First-principles data

r2SCAN+rVV10 run on monoclinic C7H13Cl3HgN2 in Cc, #9 finished: mean atomic volume = 11.6 A^3/atom
r2SCAN+rVV10 run on monoclinic Al2CaBa2Sb4 in C2/m, #12 finished: mean atomic volume = 32.1 A^3/atom
r2SCAN meta-GGA run on trigonal Th2CmO6 in P-3m1, #164 finished: mean atomic volume = 14.2 A^3/atom
r2SCAN+U run on triclinic Cu2Mn3TiP6O24 in P1, #1 finished: mean atomic volume = 11.9 A^3/atom
r2SCAN meta-GGA run on tetragonal Sn2ScY2 in P4/mbm, #127 finished: mean atomic volume = 26.9 A^3/atom
r2SCAN meta-GGA run on orthorhombic Al2GaIr2FeTi3 in Amm2, #38 finished: mean atomic volume = 14.8 A^3/atom
r2SCAN meta-GGA run on BaAgO2 in P4/mmm finished: mean atomic volume = 16.7 A^3/atom
r2SCAN meta-GGA run on cubic AlZnPtNi in F-43m, #216 finished: mean atomic volume = 13.1 A^3/atom